Simulation summary

| Crystal | Space group | Theory | Remark | Lattice thermal conductivity κ_pure at 300 K (no phonon-isotope scattering) [W/m-K] |
|---|---|---|---|---|
| 3C-SiC | F-43m | PBEsol (partly with r²SCAN force constants) + Boltzmann transport (3- and 4-phonon scattering) | only informally compared with measurements | 562 |